Calculated properties

crystal & space group & system & method & remark & density of states within about 0.4 eV of the Fermi energy [states/eV per atom] \\
\hline
Nb3Ru & Fm-3m & Mo substituting for Nb (next to 8 Nb), 1 in 24 & DFT-PBEsol & doubtful: the k-mesh, or the interpolation on it, may be too coarse & 0.571 \\